Simulation summary

Ta(NMe2)5 adsorbed on Si(110), with one H on each top Si atom, adsorbed as the whole molecule, 0.80 per square nanometre by ωB97M-V//r2SCAN+rVV10 (remark: not checked against measurements) => Ead (negative values indicate attraction to the surface) -0.80 eV
NBN* dissociation to BN* + N* at the (0001) surface of ruthenium by optB88-vdW//rev-vdW-DF2 (remark: the same calculation in rev-vdW-DF2 missed its lab check) => activation energy from the adsorbed reactant 1.19 eV